{"formula": "Sr₅N₂S₂", "sg": "C2/m, No. 12", "xc": "r²SCAN", "remark": "doubtful", "ε(0)": 16.3}